DFT results

compound, symmetry, system, method, remark, result
AgTiF6 (001), P-1, "terminated by a half layer of Ag, with 2 F beneath", r2SCAN, -, surface energy 0.33 J/m2
Bi12SiO20, I23, Si vacancy, HSE06, further charges may be stable, transition level above valence band (+2/+1) 0.43 eV; transition level below conduction band (+2/+1) 3.18 eV; transition level above valence band (+1/-1) 1.36 eV; transition level below conduction band (+1/-1) 2.25 eV; transition level above valence band (-1/-4) 1.38 eV; transition level below conduction band (-1/-4) 2.22 eV
rhombohedral germanium(II) telluride, -, Hf at the Ge position, r2SCAN+rVV10 with HSE06 band edges, further charges may be stable, transition level above valence band (+2/+1) 0.72 eV; transition level below conduction band (+2/+1) 0.00 eV
Zr2Ti2N3 (100), C2/m, "Zr-terminated, with Ti beneath", r2SCAN, -, work function 4.54 eV